r2SCAN, from the Fermi surface gives Ti3Ag2 (I4/mmm) a mean plasma frequency of 2.30 eV. BSE on r2SCAN predicts that Li2O4PbSr (I-42m) has a linear dichroism of the O K edge of 0.59 Mb and a depth of the O K edge's first peak under the conduction band by the Bethe-Salpeter equation of 1.4 eV.